| Formula | Symmetry | Case | Method | E_surf [J m⁻²] |
|---|---|---|---|---|
| ordered Mg0.2Cd0.2Zn0.6Te | Imm2, orthorhombic | (010) facet, 8.8 Å film | HSE06 | 0.27 |